DFT results

At the DFT-r2SCAN level, TaFe₂Rh (P4/nmm, tetragonal) shows a V/N of 13.7 A^3/atom.